- Ni solute at the CSL-matched Rh(111)‖Ti(0001) interface, replacing the most compressed Rh, coverage one solute atom per 1.00 nm², 16:13 matching of surface cells, rotation 13.9°, Ti strain 1.6% and 1.6%: r2SCAN (remark: not checked against measurements; an idealized interface, with no sites tried inside the Ti; a lower structure may exist) segregation energy from a substitutional site in bulk Rh (negative if bound) -0.14 eV
- Ge solute atom at the [001] symmetric tilt Σ5 (310) grain boundary in face-centred cubic Rh, one impurity atom per 0.91 nm²: r2SCAN (remark: this method missed its lab check) segregation energy from a substitutional site in bulk Rh (negative if bound) (most stable site) -0.62 eV
- W at the coincidence interface of Rh(111) with bcc Ta(110), one solute atom per 0.75 nm², matched at 6:5 surface cells, rotated by 19.5°, Ta strained by -0.4% and -2.4%: RPBE (remark: not checked against measurements; an idealized interface, with no sites tried inside the Ta) segregation energy from a substitutional site in bulk Rh (negative if bound) (most stable site) 0.11 eV
- Sn at the coincidence interface of Rh(111) with Ti-terminated TiN(111), one solute atom per 1.00 nm², matched at 16:13 surface cells, rotated by 13.9°, TiN strained by -0.4% and -0.4%: PBEsol (remark: not checked against measurements; an idealized interface, with no sites tried inside the TiN) segregation energy from a substitutional site in bulk Rh (negative if bound) (most stable site) -0.22 eV